Formula  Functional  Remark  Result
FeGa₃(001)/SiB₃(100) interface  r²SCAN+rVV10  -  ideal work of separation (W_sep) 2.83 J/m2; shortest distance across the interface 2.02 Å; interface dipole (ID) -0.60 eV
SiS₂(100)/SiC₂N₄(111) interface  r²SCAN+rVV10  -  ideal work of separation (W_sep) 0.24 J/m2
BP(111)B/KLaO₂(0001) interface  r²SCAN+rVV10  -  ideal work of separation (W_sep) 0.31 J/m2; shortest distance across the interface 3.27 Å; interface dipole (ID) 2.34 eV
Si(111)/Nb₂O₅(111) interface  r²SCAN+rVV10  -  ideal work of separation (W_sep) 1.63 J/m2; interface dipole (ID) 0.00 eV
LaOBr(001)/CaAgP(10-10) interface  r²SCAN+rVV10  -  ideal work of separation (W_sep) 0.52 J/m2; shortest distance across the interface 2.82 Å; interface dipole (ID) 0.16 eV
P-43m Cu3VS4(110) on Pna21 MgSiN2(010)  r²SCAN+rVV10  -  ideal work of separation (W_sep) 0.81 J/m2; interface dipole (ID) 2.30 eV
Ni₃Sn₄(100)/cubic ZnS(100) interface  r²SCAN+rVV10  this method failed a lab check: work of separation  ideal work of separation (W_sep) 1.10 J/m2
ZnO(10-10)/trigonal SiO₂(10-10) interface  r²SCAN+rVV10  -  ideal work of separation (W_sep) 1.91 J/m2; interface dipole (ID) -0.56 eV
R3c BiFeO3(11-20) on P-4m2 InGaP2(112) [zincblende (110)]  r²SCAN+rVV10  -  ideal work of separation (W_sep) 1.21 J/m2; interface dipole (ID) -0.92 eV
I41md NbAs(001) on P-3m1 SrMg2Bi2(0001)  r²SCAN+rVV10  this method failed a lab check: work of separation  ideal work of separation (W_sep) 0.61 J/m2
film of TiN(001) on LiTaO₃(11−20) (lithium niobate structure)  r²SCAN+rVV10  this method failed a lab check: a work of adhesion's change between two substrates  separation work 1.46 J/m2; metal–substrate work of adhesion Wa (not exceeding 2σ_metal) 1.46 J/m2; wetting angle θ 100 deg
Sb₂TeSe₂(0001)/BaCu₂S₂(101) interface  r²SCAN+rVV10  -  ideal work of separation (W_sep) 0.44 J/m2; shortest distance across the interface 2.57 Å; interface dipole (ID) -0.34 eV
trigonal GeO₂(10-11)/tetragonal HfO₂(100) interface  r²SCAN+rVV10  -  ideal work of separation (W_sep) 1.47 J/m2
NbAs(001)/PtP₂(100) interface  r²SCAN+rVV10  this method failed a lab check: work of separation  ideal work of separation (W_sep) 2.02 J/m2
Fd-3m LaPt2(111) on I4/mcm Mo5Si3(101)  r²SCAN+rVV10  the work of separation and contact potential missed their lab checks  ideal work of separation (W_sep) 2.95 J/m2; Φ(LaPt₂) − Φ(Mo₅Si₃) -1.39 eV
Cmcm Pd3S(001) on Ima2 Ca2Ga2O5(010)  r²SCAN+rVV10  this method failed a lab check: work of separation  ideal work of separation (W_sep) 1.19 J/m2